DFT results

When WVGeSi3 (Amm2) is calculated with PET-MAD-S 1.6 (machine-learned potential), the ΔHf is -0.2 eV atom⁻¹.